1. pristine copper (100) substrate, surface Cu atom (bonded to 8 Cu, and to 2 C of the adsorbate; 0.1 Å above the adsorbate-free surface's top heavy atom; one of 2 alike) beside reacted MgCp2 (split into C5H5Mg (on Cu) and C5H5 (on Cu)), coverage 0.99 per nm²: PBEsol ΔSCF on r²SCAN+rVV10 geometries (remark: its lab check passed, but had no case like this; other products may be lower) Cu 2p3/2 core-level binding energy (CLBE, Fermi-level reference, aligned to one measured peak) 932.65 eV, Cu 2p3/2 CLS relative to the substrate component -0.16 eV